Simulation summary

We ran DD-RSH-CAM on interstitial W in β-MoSi2 (space group P6222) (remark: the guest may have taken a host atom's site; this charge state isn't settled) and found that its closest tungsten–silicon distance, charge state -2 is 2.44 Å.